{"formula": "cubic CaY6Se8", "sg": "Fm-3m", "case": "neutral vacant Se site (VSe) (6-fold site), 60-atom cell", "xc": "r²SCAN", "average outward displacement of the defect's nearest neighbors [Å]": 0.003, "largest atomic shift in the host crystal [Å]": 0.031}
{"formula": "orthorhombic Mg5Pt6In", "sg": "Immm", "case": "(0 0 1)-oriented surface, 18.8 Å film", "xc": "r²SCAN", "surface energy γ [J/m²]": 1.63}
{"formula": "tetragonal SrIrCoSi2", "sg": "I-4m2", "xc": "r²SCAN", "electronic density of states near the Fermi level (within about 0.4 eV) [states/eV per atom]": 0.351}
{"formula": "cubic Cr2CoGe", "sg": "F-43m", "xc": "GGA-PBEsol", "remark": "doubtful", "C12 [GPa]": 170.9, "C44 [GPa]": 87.50, "largest single-site spin moment (m_max) [Bohr magnetons]": 1.561, "Poisson's ratio (Voigt–Reuss–Hill average)": 0.349, "speed of sound (longitudinal, polycrystalline) [km s⁻¹]": 5.876, "vt (polycrystal) [km s⁻¹]": 2.832}
{"formula": "trigonal BaTlAs", "sg": "P3m1", "case": "Pt-for-Tl substitution (PtTl), 1 in 9", "xc": "LDA", "remark": "doubtful: it includes the strain energy of another functional's geometry", "ΔE_sub [eV]": 0.40}
{"formula": "tetragonal TiTaNb2Co8", "sg": "P-4m2", "case": "neutral vacant Nb site (VNb), 24-atom cell, from the pure elements", "xc": "GGA-PBEsol", "E_form [eV]": 2.78}
{"formula": "tetragonal Cr8Rh", "sg": "I4/mmm", "xc": "GGA-PBEsol", "enthalpy of formation [eV atom⁻¹]": 0.06}
{"formula": "monoclinic VSCl", "sg": "C2/m", "case": "2D sheet, 2 layers", "xc": "optPBE-vdW", "electron affinity χ [eV]": 5.21}
{"formula": "rhombohedral YZnPS", "sg": "R-3m", "case": "2D sheet, 2 layers", "xc": "HISS", "electron affinity χ [eV]": 4.96}
{"formula": "monoclinic ordered In0.125Al0.875P0.75As0.25", "sg": "Cm", "case": "neutral In on the Al site (InAl) (site 2 of 7), 32-atom cell", "xc": "HSE06", "theoretical largest gap near EF [eV]": 2.117, "theoretical HOMO-LUMO gap [eV]": 2.117}
{"formula": "BaRh2GeP", "case": "(100) film, about 8 Å thick, with Ir for the outermost Rh", "xc": "HSE06", "electron work function [eV]": 3.98}
{"formula": "monoclinic MnAu2Ag6", "sg": "C2/m", "xc": "r²SCAN", "enthalpy of formation [eV atom⁻¹]": -0.07}